Computed values

La<sub>4</sub>O<sub>4</sub>Se<sub>2</sub>S (Amm2), evaluated at temperature T = 300 K by r²SCAN => v<sub>median</sub> of heat carriers along the axis of largest κ 1.7 km/s, median lifetime of heat-carrying phonons along the direction of highest thermal conductivity 6.3 ps